Calculated properties

[DFT (LDA)] ScTiAl4 (space group No. 216), in the ScHfAl4 lattice: density of states within about 0.2 eV of the Fermi level = 0.521 states/eV per atom
[optB88-vdW] Cd3ZnSe3Te (space group No. 6), under biaxial strain of -0.8% in the (010) plane: theoretical band gap = 0.6 eV
[hybrid DFT (HSE06)] AgSnGaF6 (space group P3): theoretical smallest direct gap = 5.276 eV
[PET-OMat-S (machine-learned potential)] CdHgZn2Te4 (space group I-4) (remark: without LO-TO splitting): highest zone-center phonon = 167 cm⁻¹
[DFT (LDA)] TaCo5 (space group No. 65): density of states within about 0.2 eV of the Fermi level = 1.169 states/eV per atom, spin polarisation near the Fermi level = -35.57 %, largest spin moment on one atom = 1.116 μB
[PET-OMAD-S (machine-learned potential)] GaAl3As2Bi2 (space group No. 8): bulk modulus = 52 GPa
[evGW0@r2SCAN] CdAgCl3 (space group No. 162): theoretical smallest direct gap = 4.555 eV
[optB88-vdW] Ti2InN (space group R-3m) (remark: doubtful: it includes the strain energy of another functional's geometry): formation energy = -1.1 eV per atom
[DFT (r2SCAN)] delafossite CuAlO2 (space group R-3m): lowest optical phonon at the zone centre (negative if imaginary) = 155.0 cm⁻¹, mean lattice thermal conductivity at 300 K = 66.37 W/(m K), lattice thermal conductivity across the c axis at 300 K = 59.29 W/(m K), lattice thermal conductivity along the c axis at 300 K = 80.54 W/(m K), mean lattice thermal conductivity at 300 K with a single isotope of each element = 67.39 W/(m K); vs lab value: thermal conductivity 3.5 W/(m K) (delafossite, 298 K)
[hybrid DFT (HSE06)] Pt6Al2B (space group No. 225), in the Rh6Al2B lattice: theoretical band gap = 0.0 eV
[HISS] CrSnO2 (space group No. 194), under biaxial strain of +1.5% in the (11-20) plane: density of states within about 0.2 eV of the Fermi level = 0.079 states/eV per atom, spin polarisation near the Fermi level = -1.55 %, largest spin moment on one atom = 2.667 μB, energy relative to the unstrained cell = 5.673 meV/atom, mean in-plane stress, positive in tension = 5.026 GPa
[AM05] KMg4As3 (space group P4/mmm): electron effective mass = 0.37 electron masses